Calculated properties

r2SCAN+rVV10 gives a (010) slab of TaRu2 in Pnma, No. 62 an E_vac − EF of 4.7 eV.
DFT (r2SCAN) predicts that a (210) slab of Nb3Al2 in P4/mbm, No. 127 has an E_vac − EF of 4.1 eV.
DFT (PBEsol) gives the (111) surface of V3Fe in Pm-3n (no spin) an E_vac − EF of 3.9 eV.
DFT (r2SCAN) predicts that a (20-3) slab of Gd5Te7 in C2/m, No. 12 has an E_vac − EF of 4.1 eV.